Calculations on the (116) surface of Hg2Cd2ZnSe5 (I-4m2) with r2SCAN+rVV10 yield a surface formation energy of 0.44 J m⁻².
Calculations on Rb2AgRhCl6 (P-3m1) with r2SCAN+rVV10 yield a bulk modulus of 15 GPa.
With optB86b-vdW, we obtain for Mg5In3 (Fmmm, no. 69) a theoretical electronic band gap of 0.00 eV.
With B3LYP, we obtain for PbTi2O6 (P-31m) a theoretical electronic band gap of 2.60 eV.
Calculations on Nb2PtTe6 (C2/m, no. 12) with r2SCAN+D4 yield a D_calc of 7.65 g/cm3, an energy above the convex hull of competing phases of 34 meV/atom and a DOS at E_F of 0.22 per eV per atom.
Calculations on BaAl(BO3)F2 (P-62c) with an independent-particle absorption spectrum (r2SCAN, shifted to HSE06's gap) yield a theoretical blueshift of the optical absorption onset from the electronic band gap of 0.66 eV, a 589 nm birefringence of 0.032 and an index of refraction n for 589 nm light of 1.63.
Calculations on Fe6Ga (R-3m, no. 166) with r2SCAN, Reuss's bound at 300 K yield a Reuss bulk modulus K_R at 300 K (r2SCAN) of 157.7 GPa.
Calculations on YZr2Bi (Cmcm, no. 63) with r2SCAN meta-GGA yield a maximum zone-center phonon frequency without the nonanalytic correction of 214 cm-1, a lowest optic-mode frequency ω_opt,min of 55 cm-1 and a phonon ω_rms of 136 cm-1.
With r2SCAN meta-GGA, we obtain for Ag4HgGe2S7 (Cc, no. 9) a theoretical smallest direct band-gap energy E_g,dir of 0.99 eV.
Calculations on BiSb3Te6 (R3m, no. 160) with rev-vdW-DF2 yield a ΔH_f of -0.14 eV/atom.
Calculations on the (110) surface of MgZnPtO4 (P4122) with r2SCAN meta-GGA yield a surface formation energy of 1.61 J m⁻².
With r2SCAN+U, we obtain for NaCeMo2O8 (I-4) a mean atomic volume of 13.6 Å³/atom.
Calculations on Hf3PtN (121) (Pnma, no. 62) with r2SCAN meta-GGA yield a surface formation energy of 2.28 J m⁻².
Calculations on Li2SrSiO4 (P3121, no. 152) with at 0 K, r2SCAN yield a largest clamped electro-optic coefficient of 0.06 pm/V, a largest clamped electro-optic figure of merit n³r/ε with ε along the field of 0.03 pm/V and a clamped Pockels figure of merit n³r maximised over direction of 0.3 pm/V.
With r2SCANh, of the electrons alone, at long wavelengths, we obtain for SrZn2O3 (Immm, no. 71) a linear birefringence of 0.037 and an index of refraction (n) of 1.979.
With r2SCAN+rVV10, we obtain for SbSeBr (101) (Pnma, no. 62) an ionisation energy of 6.02 eV.
Calculations on Dy2VO5 (Pnma) with PBEsol+U, on the structure from r2SCAN+U, of the electrons alone, at long wavelengths yield an index of refraction (n) of 2.151 and a linear birefringence of 0.024.
With r2SCAN+U, we obtain for Ni4TiGeO8 (F-43m, no. 216) a magnetic moment of 0.00 μB/atom.
Calculations on TlSb (C2/m, no. 12) with r2SCAN meta-GGA yield a G-modulus of 9 GPa and a modulus of elasticity of 24 GPa.
Calculations on MnGaAl (Amm2, no. 38) with r2SCAN meta-GGA yield a width of the hyperbolic energy window of 0.00 eV, a chroma C* of 3, a L* of 71, a colour coordinate a* of -1, a CIELAB b* of -3 and a smallest principal value of ħω_p of 2.01 eV.
Calculations on HgCd2O3 (R-3m, no. 166) (temperature: 300, mass of: Hg, mass: 50.0) with Boltzmann equation in r2SCAN, with Hg's mass set to 50 yield an orientation-averaged phonon thermal conductivity at 300 K from the Boltzmann transport equation using r²SCAN and a modified mass for one element of 6.40 W/(m K), a largest eigenvalue of κ_lat (r2SCAN, phonon BTE, T = 300 K, one element's mass altered) of 7.90 W/(m K), a lowest directional κ_L at 300 K (r2SCAN, phonon BTE, mass of one element altered) of 5.66 W/(m K), a ratio of κ_ph along the most conductive direction to that along the least conductive at 300 K with one element assigned a different mass (Boltzmann transport, r²SCAN meta-GGA) of 1.40, a direction-averaged κ_L at 300 K without isotope scattering (r2SCAN phonon BTE, modified atomic mass for one element) of 6.46 W/(m K) and an average frequency-normalised phonon broadening at 300 K from Boltzmann transport in r2SCAN with a modified mass for one element of 4.14 %.
With HSE06 hybrid DFT, we obtain for CuGa2AsTe2 (I-4m2) a theoretical smallest direct band-gap energy E_g,dir of 0.85 eV, a D_calc of 5.68 g/cm3 and an energy above the convex hull of competing phases of 17 meV/atom.
Calculations on α-Zn2V2O7 (C2/c, no. 15) with r2SCAN meta-GGA yield a D_calc of 3.95 g/cm3, an energy above the convex hull of competing phases of -20 meV/atom and a cohesion energy of 5.15 eV/atom.
Calculations on La4Ga6O15 (Ima2) with r2SCANh yield a low-frequency dielectric constant of 20.1.
Calculations on In3VO6 (R3, no. 146) with r2SCAN+U yield a magnetic moment of 0.00 μB/atom.
Calculations on the (-112) surface of SrLaEuNbO6 (P-1) with r2SCAN meta-GGA yield a surface formation energy of 0.87 J m⁻².
With a device simulation on DFT inputs, we obtain for BaSi4O9 (P321) (wavelength: 193, thickness: 2000, diameter: 50, bias: 3, gap: HSE06, bands: semilocal, hole mobility: 1.3) (remark: with an input set by hand) a μ_h (photodiode) of 1.3 cm2/V·s.
With r2SCAN meta-GGA, we obtain for YAuS2 (0001) (P63/mmc, no. 194) a surface formation energy of 0.53 J m⁻².
Calculations on ScAu3 (Pmmn, no. 59) with r2SCAN meta-GGA yield a magnetic moment of 0.00 μB/atom.
Calculations on the (100) surface of CuCdGaS3 (Cm) with r2SCAN+rVV10 (remark: may be polar) yield a surface formation energy of 0.74 J m⁻².
Calculations on cinnabar-type CdTe with HSE06+D3 yield a magnetic moment of 0.00 μB/atom.
Calculations on CsTlHg2Se4 (I222, no. 23) with an optimally tuned hybrid (PBE-based) yield a tuned short-range Hartree–Fock exchange fraction of 29.6 % and a Wannier spread Ω of the orbital used for tuning of 2.82 Å².